Calculated properties

molybdenum/zinc telluride (001) interface
functional: r²SCAN
energy per unit interface area: 1.71 J/m²

cadmium (0001)/ML hafnium disulfide contact
functional: r²SCAN+rVV10 with HSE06 band edges
remark: this method failed a lab check: a barrier's change between two contacts, against spectra
electron injection barrier: 0.234 eV
hole injection barrier: 1.819 eV

Ag3Sn (001)/tantalum ditelluride (20-1) stack
functional: r²SCAN+rVV10
work of separation (WoS): 0.61 J/m²
shortest interatomic distance across the interface: 2.77 angstrom
contact potential difference: -0.54 eV

interface of AlGaN (Al fraction 0.125) with AlGaN (Al fraction 0.25) on GaN(0001)
functional: HSE06 with spin–orbit coupling
remark: this method failed a lab check: barrier for holes
VBM of the first layer relative to the second layer: 0.076 eV

niobium triselenide (001)/iridium oxide (100) stack
functional: r²SCAN+rVV10
work of separation (WoS): 1.13 J/m²
shortest interatomic distance across the interface: 1.93 angstrom
contact potential difference: -1.66 eV

amorphous B0.7Hf0.3O1N0.43 on monolayer MoS2
functional: dielectric-dependent PBE0
remark: a learned potential made the glass; this method failed its lab check
calculated insulator bandgap E_g: 6.426 eV

P63/mmc Cd(0001) on F-43m ScPtSb(110)
functional: r²SCAN+rVV10
remark: this method failed a lab check: work of separation
work of separation (WoS): 1.30 J/m²

Fm-3m CeO2(111) on F-43m BAs(111)B
functional: r²SCAN+rVV10
work of separation (WoS): 1.33 J/m²
shortest interatomic distance across the interface: 1.23 angstrom
interface dipole potential: -1.10 eV